DFT results

PBE+D3(BJ) predicts that WMo3Se3S3Te2 (space group Pm) has a conduction-band effective mass of 0.49 m_0.